Simulation summary

formula; space group; case; method; remark; result
aqueous reaction of water with the SiO2 model cluster Si(OH)2F-OSiH3 that breaks the Si–O bond; -; associative mechanism, in pure water, 3 extra water molecules treated explicitly; r2SCAN-D4/SMD//B3LYP-D4; this method missed its lab check; "Gibbs free energy change at 25 °C on going from the separated reactants to transition state 4 (breaking of the Si-O bond) 48.6 kJ/mol; Gibbs free energy change from the separated reactants to the product complex at 25 °C 13.4 kJ/mol"
amorphous InGaZnO4; -; "Ga atom (neighbours O at 1.81, 1.84, 1.85 and 1.89 Å; nearest metal Ga at 2.92 Å; 4.47 Å from the defect) at an O vacancy (charge +1; the missing O was bonded to 1 Ga and 2 Zn; nearest metals Zn at 1.8 Å, Ga at 1.8 Å, Zn at 2.3 Å, Zn at 2.6 Å and Zn at 3.2 Å)"; r²SCAN; "a learned potential made the glass; it may ionize in a larger cell; this form is never the stable one in HSE06"; "l = 0 component of the spin population in the atom's PAW augmentation sphere 0.005 electrons; spin-up minus spin-down p occupancy of the atom's PAW sphere 0.004 electrons; d contribution to the atomic spin moment inside the PAW sphere 0.001 electrons"
gaseous ZrCl2I⁺; -; cation of: dichloroiodozirconium; ωB97M-V//ωB97X-D3(BJ); -; ground-state multiplicity 1
zinc-blende SiGe; -; silicon–germanium divacancy, an ordered alloy, charge -3, spin 1/2, about C1 symmetry, nucleus: Si with 4 Ge at 2.41 to 2.45 Å, 5.57 Å from the atom with the most spin; DD-PBE0 on HSE06 geometries; "sensitive to the k-mesh; rough, as it's sensitive to the k-mesh; the isotropic part lacks core polarization"; "²⁹Si a_iso -19.0 MHz; anisotropic part b of the silicon-29 hyperfine interaction (where A∥ = a + 2b) -3.07 MHz"
polar orthorhombic (Pca21) ZrO2 with uncompensated vacancies on 6.25% of the O sites; -; stress-free, Zr32O60 cell, uniform polarization reversal with oxygen crossing the cation planes, through Pbcm; r2SCAN+rVV10; -; "anion switching displacement relative to the cations (mean) 0.688 Å; path-averaged dynamical charge of the anion -2.03 e"
third intermediate in the aqueous cleavage of the Hf-O bond of Hf(OH)3-OHf(OH)3 (a cluster model of HfO2) by HF2⁻; -; "2 further explicit waters, etchant at 1 mol/L, a path on which the metal first binds the new group; at this point: with the bond whole and a new group other than water on the metal"; ωB97M-V/SMD//B3LYP-D4; -; "Hf-O WBO (bond to leaving group) 0.42; intrinsic atomic orbital partial charge on the central hafnium atom 1.76 e; intrinsic atomic orbital (IAO) charge of the departing oxygen -0.83 e"
wurtzite GaN; P63mc; interstitial W, charge +3, spin 1/2, about Cs symmetry, nucleus: Ga with 3 N at 1.94 to 1.95 Å, 1 W at 2.40 Å and 5 Ga at 2.48 to 2.56 Å, part of the defect, 2.4 Å from the atom with the most spin; HSE06; the isotropic part lacks core polarization; "Fermi contact term for ⁶⁹Ga -512 MHz; b(⁶⁹Ga) (axial hf term, A∥ = a + 2b) -11.6 MHz"
the reaction cymene* → cyclo[C(CH(CH3)2)CHCHC(CH2)CHCH]* + H* on Ru(0001); -; cymene: p-cymene; harmonic transition-state theory on RPBE//rev-vdW-DF2; -; "log₁₀ of the forward rate constant kf (s⁻¹) at 200 °C 11.7; log₁₀ of the forward rate constant kf (s⁻¹) at 300 °C 12.0; log₁₀ of the forward rate constant kf (s⁻¹) at 400 °C 12.2; log10 of the backward rate constant in site⁻¹ s⁻¹ at 300 °C and unit coverages 6.9; log10 of the reactive sticking probability at 300 °C -6.2"
Ir; Fm-3m; S interstitial, lowest-energy site, S coordinated by 6 Ir, S from H2S with H2 released; r²SCAN; "not checked against measurements; the small cell strains the interstitial, raising its energy"; "solution energy E_sol excluding zero-point energy 5.26 eV; heat of solution with zero-point correction 5.21 eV"
CoSi2; Fm-3m; W impurity, element-rich limits at μi = μi(pure element) or where a vacancy formation energy reaches zero, other compounds neglected; RPBE on r2SCAN geometries; not checked against measurements; "Co-rich equilibrium activation enthalpy of interstitial diffusion, with its most stable site as the zero of energy 3.42 eV; Si-rich equilibrium activation enthalpy of interstitial diffusion, with its most stable site as the zero of energy 2.92 eV"
gas-phase reaction HfCp2Cl2 + SiH3OSiOSiH3 → Hf(SiCl(OSiH3)2)Cp2Cl; -; "second reactant: a molecular model of a twofold Si, which is a silylene; surface modeled: silica"; ωB97X-D3(BJ); -; "r_Hf–Cl (broken bond, product geometry) 3.98 Å; Mayer bond order between the formerly bonded Hf and Cl atoms in the product 0.04; length of the newly formed Hf–Si bond in the product 2.66 Å; Mayer bond index for the Hf-Si bond formed in the product 0.83; length of the newly formed Si–Cl bond in the product 2.10 Å; Mayer bond index for the Si-Cl bond formed in the product 1.05"
amorphous In-Ga-Zn oxide (In:Ga:Zn = 4:2:3); -; "In atom (neighbours O at 2.07, 2.08, 2.10 and 2.13 Å; nearest metal Ga at 3.12 Å; 2.49 Å from the defect) at interstitial H (charge +1; as a hydroxyl; nearest metals Zn at 2.4 Å, In at 2.5 Å, Zn at 2.5 Å, In at 2.6 Å and In at 2.6 Å)"; r²SCAN; "such values missed their lab check, which had only other elements; a learned potential made the glass"; "¹¹⁵In NMR quadrupolar coupling parameter C_Q 183 MHz; electric field gradient asymmetry parameter 0.56"